Computed values

Formula & Symmetry & Case & Theory & Remark & E_f [eV atom⁻¹] \\
\hline
Li2Sc2Ti3RuO12 & P1 & - & PBEsol & - & -2.8 \\
Ag₄C₄N₄Te₃S & Pm & - & r2SCAN & - & 0.3 \\
MnCo₂Bi₃S₆ & C2/m & - & r2SCAN & doubtful & -0.5 \\
Hf2Pt2Se3Te5 & Cm & - & MS-PBEl & doubtful: it includes the strain energy of another functional's geometry & -0.7 \\
Sb₄Se₃Te₃ & Immm & - & HSE06 & doubtful: it includes the strain energy of another functional's geometry & 0.1 \\
Sc₂CoRh₃Sn₂ & Fmmm & - & HSE06 & - & -0.8 \\
YLuCl₅F & I4mm & - & r2SCAN & - & -2.8 \\
SrAu2Zn2 & I4/mmm & - & HSE06 & - & -0.5 \\
Hf₅Se₆Te₄ & Cm & two-dimensional structure, layer number N = 1 & vdW-DF2 & doubtful: it includes the strain energy of another functional's geometry & -1.0 \\
SrLaPt₂As₂ & P3̄m1 & - & HSE06 & doubtful: it includes the strain energy of another functional's geometry & -1.4 \\
ilmenite-type SnTiO3 & R-3 & - & HSE06 & doubtful: it includes the strain energy of another functional's geometry & -2.5 \\
Rh₃Cu₃Ni₂ & Amm2 & - & rMS-RPBEl & doubtful: it includes the strain energy of another functional's geometry & 0.1 \\
BaSr₄Ca₈ & C2/m & - & MACE-MPA-0 (machine-learned potential) & - & 0.0 \\
Pt₂NiAg & P4/mmm & - & optPBE-vdW & doubtful: it includes the strain energy of another functional's geometry & 0.0 \\
Ca₂ZnNAs & P4/mmm & - & PET-OMAD-S (machine-learned potential) & - & -0.9 \\
Li₂YLuS₄ & I4̄m2 & - & PBEsol & - & -1.9 \\